## interstitial O near the interface of SiO2 on 4H-SiC(11-20), 0.8 Å into the amorphous SiO2 from interface 1, bonded to 2 Si at charge 0, bonded to 2 Si at charge -2, Fermi level at the VBM of 4H-SiC, against O2 molecules
DFT (r2SCAN) results
remark: one site in one model; includes a wider rearrangement of the stack; the defect moves or rebonds away from this site; not converged with the cell's size; its depth differs with its charge; not checked against measurements
formation energy of the defect with charge q = -2: 2.22 eV

## substitutional Cl at the O site in a-InGaZnO with In:Ga:Zn = 1:4:1, n-type limit (EF at the CBM), ½Cl₂ and ½O₂ reservoirs, O site with pre-defect bonds Ga–O 1.85, 1.90, 2.13 Å and Zn–O 2.20 Å
HSE06 (relaxed in HSE06) results
remark: a learned potential made the glass; not checked against measurements; one site in one model
formation energy at charge +1: 2.98 eV
formation energy at charge -1: 3.24 eV

## Rh(100) with adsorbed CHCCHC
optB88-vdW//rev-vdW-DF2 results
remark: the same calculation in rev-vdW-DF2 missed its lab check
formation energy relative to CH₄(g) and H₂(g): 3.97 eV

## near-interfacial O_i defect in an a-HfO₂/a-Al₂O₃ stack, d = 4.4 Å from interface 2 (a-HfO₂ side), Hf_1O_2 neighbour shell at q = +2, Hf_3 at q = -2, EF = EV of a-HfO₂, O₂ molecule reservoir
hybrid DFT (HSE06) results
remark: one site in one model; not checked against measurements
formation energy of the defect with charge q = +2: 0.25 eV
formation energy of the defect with charge q = +1: 0.19 eV
formation energy of the defect with charge q = 0: 0.90 eV

## Pt(CH2CCH2) adsorbed on Pt(111)
RPBE//rev-vdW-DF2 results
remark: the same calculation in rev-vdW-DF2 missed its lab check
E_f [reference phases: Pt(s), CH₄(g), H₂(g)]: 4.19 eV

## near-interfacial H_i defect in an a-La₂O₃/a-HfO₂ stack, amorphous La₂O₃ layer, 1.2 Å away from interface 1, bonded to 1 oxygen when the charge is +1 and to 3 lanthanum when it is -1, Fermi level at the top of the valence band of amorphous La₂O₃, with respect to H₂ molecules
hybrid DFT (HSE06) results
remark: one site in one model; includes a wider rearrangement of the stack; not checked against measurements
formation energy of the defect with charge q = +1: -3.19 eV

## carbon interstitial (C_i) in the vicinity of the Al₂O₃–4H-SiC(0001) interface, 1.7 Å into the 4H-SiC from interface 2, the C face, (000-1), of 4H-SiC against Al2O3, bonded to 2 C at charge +2, bonded to 2 C + 1 Si at charge -2, Fermi level at the VBM of 4H-SiC, against graphite
hybrid DFT (HSE06) results
remark: one site in one model; includes a wider rearrangement of the stack; the defect moves or rebonds away from this site; not converged with the cell's size; not checked against measurements
formation energy of the defect with charge q = +2: 0.39 eV
formation energy of the defect with charge q = +1: 1.76 eV
formation energy of the defect with charge q = 0: 2.61 eV
formation energy of the defect with charge q = -1: 4.28 eV
formation energy of the defect with charge q = -2: 6.94 eV

## interstitial H near the interfaces of the Si(001)/SiO₂/HfO₂ stack, 2.8 Å into the amorphous SiO2 from interface 3, the second interface of SiO2 with HfO2, bonded to 1 O at charge +1, bonded to 1 Hf at charge -1, Fermi level at the VBM of Si, against H2 molecules
DFT (r2SCAN) results
remark: one site in one model; not checked against measurements
formation energy of the defect with charge q = +1: 0.24 eV
formation energy of the defect with charge q = -1: 0.99 eV

## cyclo-CCHCHCHCHCH/RuAl(110) (Al/Ru termination)
optB88-vdW//rev-vdW-DF2 results
remark: the same calculation in rev-vdW-DF2 missed its lab check
formation energy relative to CH₄(g) and H₂(g): 5.71 eV

## Al_Zn near the a-Al₂O₃/a-InGaZn₄O₇ interface, 1.5 Å into the amorphous InGaZn4O7 from interface 2, at a site bonded to 4 O, Fermi level at the VBM of amorphous InGaZn4O7, against fcc Al and hcp Zn
HISS results
remark: one site in one model; a hybrid's energy for a metal is a doubtful reference; not checked against measurements
formation energy of the defect with charge q = +1: -6.00 eV

## CH2CH2OH adsorbed on Mo(110) precovered with 1.7 PhEt per nm², 1.75 nm² cell, PhEt: ethylbenzene
RPBE//rev-vdW-DF2 results
remark: the same calculation in rev-vdW-DF2 missed its lab check on clean surfaces; the search may have missed a lower arrangement of the layer
E_form (ref. CH₄(g), H₂O(g), H₂(g)): 2.58 eV

## interstitial H near SiO₂-covered polar faces of GaN, 1.2 Å into the GaN from interface 1, the Ga face, (0001), of GaN against SiO2, bonded to 1 N at charge +1, bonded to 1 Ga at charge -1, Fermi level at the VBM of GaN, against H2 molecules
HISS results
remark: one site in one model; its depth differs with its charge; not checked against measurements
formation energy of the defect with charge q = -1: 2.85 eV

## cyclo-C(CH₃)CH₂CH₂CH₂CH₂/HfN(100) (Hf/N termination)
optB88-vdW//rev-vdW-DF2 results
remark: the same calculation in rev-vdW-DF2 missed its lab check
formation energy relative to CH₄(g) and H₂(g): 3.45 eV

## atomic H adsorbed on Ni-terminated δ-Ni2Si(100) (axes b < a < c) precovered with 5.7 I per nm², 1.05 nm² cell
rev-vdW-DF2 results
remark: this method missed its lab check on clean surfaces
E_form (ref. H₂(g)): -0.26 eV
ΔΔE_ads vs. clean surface (positive = weaker binding): 0.01 eV

## V_O near the interface of amorphous HfO₂ deposited on monolayer MoS₂, 4.3 Å deep in amorphous HfO₂ from interface 2, site coordinated to 4 Hf, EF = 0 measured from the VBM of 1L MoS₂, molecular O₂ reference
HISS results
remark: one site in one model; includes a wider rearrangement of the stack; not converged with the cell's size; a lower structure may be missing; not checked against measurements
formation energy of the defect with charge q = +2: -0.91 eV

## Al(iPr-amd)(CH3) adsorbed on Al/Cu-terminated η2-CuAl(001) (axes b < c < a), iPr-amd: N,N'-diisopropylacetamidinate
rev-vdW-DF2 results
remark: this method missed its lab check
formation energy (reference phases: Al(s), CH₄(g), NH₃(g), H₂(g)): 4.46 eV

## SiH3SiH2 adsorbed on Ru(0001) precovered with 11.8 F per nm², 1.02 nm² cell
rev-vdW-DF2 results
remark: this method missed its lab check on clean surfaces; an adsorbed state may be short-lived
formation energy relative to SiH₄(g) and H₂(g): -1.41 eV

## O vacancy near the interface of ZrO₂/SiO₂ on Si(001), 2.3 Å into the amorphous SiO2 from interface 3, the second interface of SiO2 with ZrO2, at a site bonded to 2 Si, Fermi level at the VBM of Si, against O2 molecules
DFT (r2SCAN) results
remark: one site in one model; not checked against measurements
formation energy of the defect with charge q = 0: 5.77 eV

## CH3CH adsorbed on Al-terminated NiAl(100)
r2SCAN+rVV10//rev-vdW-DF2 results
remark: the same calculation in rev-vdW-DF2 missed its lab check
formation energy relative to CH₄(g) and H₂(g): 0.96 eV

## SiH2I adsorbed on Si-terminated IrSi(011) (axes b < a < c) precovered with 8.9 Cl per nm², 1.57 nm² cell
rev-vdW-DF2 results
remark: this method missed its lab check on clean surfaces
E_form (ref. SiH₄(g), HI(g), H₂(g)): -2.21 eV

## interstitial F in amorphous In2O3, at a site where it rests at charge -1 as a fluoride ion, with F bonded to In at 2.20 Å, In at 2.27 Å, In at 2.45 Å, In at 2.48 Å, Fermi level at the conduction band minimum, against ½F2
DFT (r2SCAN) results
remark: a learned potential made the glass; not checked against measurements; one site in one model
formation energy at charge -1: -2.55 eV

## O vacancy near the Al₂O₃/In-terminated InP(001) interface, 0.1 Å into the amorphous Al2O3 from interface 1, the upper cation-terminated (001) face of InP against Al2O3, at a site bonded to 1 Al + 2 In, Fermi level at the VBM of InP, against O2 molecules
hybrid DFT (HSE06) results
remark: one site in one model; includes a wider rearrangement of the stack; not converged with the cell's size; not checked against measurements
formation energy of the defect with charge q = +1: 4.09 eV

## Ir(100) with adsorbed Ir(CH₂CH)
rev-vdW-DF2 results
remark: this method missed its lab check
E_f [reference phases: Ir(s), CH₄(g), H₂(g)]: 1.98 eV

## an O vacancy near the interface of amorphous ZrO2 on amorphous SiO2, 5.7 Å into the amorphous ZrO2 from interface 2, at a site bonded to 3 Zr, Fermi level at the VBM of amorphous ZrO2, against O2 molecules
DFT (r2SCAN) results
remark: one site in one model; not checked against measurements
formation energy of the defect with charge q = +1: 3.59 eV
formation energy of the defect with charge q = 0: 6.44 eV
formation energy of the defect with charge q = -1: 10.25 eV
formation energy of the defect with charge q = -2: 14.22 eV